Computed values

Within r2SCAN+D4, sulphur dioxide (SO2) (space group P212121) is found to have a calculated smallest direct gap of 3.193 eV. Al5Y (space group P4/mmm) was studied in MACE-MPA-0 (machine-learned potential) (remark: without LO-TO splitting), where its top zone-centre optical mode equals 310 cm-1. Ge5N8Sn (space group F-43m) ((001)-plane biaxial strain: -1.6%) was studied in DFT-r2SCAN, where its E_strain equals 6.136 meV/atom and its mean in-plane stress σ∥ (positive = tensile) equals -5.998 GPa. Within DFT-r2SCAN, GaAl3N4 (space group C2/m) (-2% biaxial strain in the (001) plane) is found to have a lattice parameter a of 9.388 angstrom, a cell parameter along the b axis of 2.830 angstrom, a c-axis lattice parameter of 5.052 angstrom, a D_calc of 5.178 g/cm^3, an average nearest-neighbor distance ⟨dNN⟩ of 1.992 angstrom and a shortest N nearest-neighbour distance of 1.978 angstrom.